DFT results

DFT (r2SCAN) gives AgCd₃Zr₃F₂₀ (P6₃/m) an electron DOS effective mass of 4.6 m0, an electron effective density of states (Nc) at room temperature of 2.5e+20 cm^-3, a CB1–CB2 separation within the CBM spin channel of 4.55 eV, a mh of 0.62 m0, a valence-band density-of-states effective mass of 4.1 m0 and a valence band effective density of states Nv at room temperature of 2.1e+20 cm^-3.

DFT (r2SCAN) predicts that MgBe2F6 (C2/c) has an electron DOS effective mass of 0.62 m0, an electron effective density of states (Nc) at room temperature of 1.2e+19 cm^-3, a splitting between the lowest and second-lowest conduction bands of 3.32 eV, a mh of 13 m0, a valence-band density-of-states effective mass of 15 m0 and a valence band effective density of states Nv at room temperature of 1.4e+21 cm^-3.

r2SCAN+rVV10 gives NaCuPuTe₃ (Cmcm) an electron DOS effective mass of 16 m0, an electron effective density of states (Nc) at room temperature of 1.6e+21 cm^-3, a CB1–CB2 separation within the CBM spin channel of 0.00 eV, a mh of 3.6 m0, a valence-band density-of-states effective mass of 4.1 m0 and a valence band effective density of states Nv at room temperature of 2.1e+20 cm^-3.

r2SCAN+rVV10 predicts that Cd₃In₂Br₈ (C2/m) has an electron DOS effective mass of 0.70 m0, an electron effective density of states (Nc) at room temperature of 1.5e+19 cm^-3, a splitting between the lowest and second-lowest conduction bands of 0.22 eV, a mh of 1.2 m0, a valence-band density-of-states effective mass of 2.9 m0 and a valence band effective density of states Nv at room temperature of 1.2e+20 cm^-3.

r2SCAN+rVV10 predicts that FrBrCl₃ (P1) has an electron DOS effective mass of 6.1 m0, an electron effective density of states (Nc) at room temperature of 3.8e+20 cm^-3, a splitting between the lowest and second-lowest conduction bands of 0.03 eV, a mh of 4.2 m0, a valence-band density-of-states effective mass of 6.3 m0 and a valence band effective density of states Nv at room temperature of 4e+20 cm^-3.

DFT (r2SCAN) gives TlInF₃ (I4/mmm) an electron DOS effective mass of 0.96 m0, an electron effective density of states (Nc) at room temperature of 2.4e+19 cm^-3, a splitting between the lowest and second-lowest conduction bands of 1.27 eV, a mh of 2.9 m0, a valence-band density-of-states effective mass of 4.0 m0 and a valence band effective density of states Nv at room temperature of 2e+20 cm^-3.

DFT (r2SCAN) predicts that Sr₁₀Mg₅W₃Mo₂O₃₀ (I4/m) has an electron DOS effective mass of 1.7 m0, an electron effective density of states (Nc) at room temperature of 5.7e+19 cm^-3, a splitting between the lowest and second-lowest conduction bands of 0.08 eV, a mh of 2.6 m0, a valence-band density-of-states effective mass of 8.3 m0 and a valence band effective density of states Nv at room temperature of 6e+20 cm^-3.

DFT (r2SCAN) predicts that SrBiO(AsO₄) (P-1) has an electron DOS effective mass of 0.84 m0, an electron effective density of states (Nc) at room temperature of 1.9e+19 cm^-3, a splitting between the lowest and second-lowest conduction bands of 0.65 eV, a mh of 1.7 m0, a valence-band density-of-states effective mass of 1.8 m0 and a valence band effective density of states Nv at room temperature of 6.3e+19 cm^-3.